Simulation summary

Task: estimate the PBEsol result for SnBi (#194) (remark: doubtful).
Answer: mean Fermi velocity 6.895 10⁵ m/s

Task: estimate the revTPSS result for AgGaOSe (#160) (remark: doubtful).
Answer: mean Fermi velocity 4.410 10⁵ m/s

Task: estimate the PBE+D3 result for InGaNSb (#156) (remark: doubtful).
Answer: mean Fermi velocity 4.353 10⁵ m/s

Q: What does RPBE give for CoFe (Pm-3m) (remark: doubtful)?
A: The mean Fermi velocity is 3.826 10⁵ m/s.